{"compound": "amorphous InGaZnO4 cooled from the melt at 270 K/ps", "system": "O atom (bonded to 3 In; 3.82 Å from the defect) at an O vacancy holding two H (charge 0; as two H on metals; the missing O was bonded to 2 In, 1 Ga and 1 Zn; nearest metals Ga at 1.8 Å, In at 2.2 Å, In at 2.3 Å, Zn at 2.3 Å and In at 3.6 Å)", "method": "LAK on r2SCAN geometries", "remark": "such values missed their lab check; a learned potential made the glass; the sign means little, as η is near 1", "quadrupole coupling C_Q of ¹⁷O [MHz]": -3.71}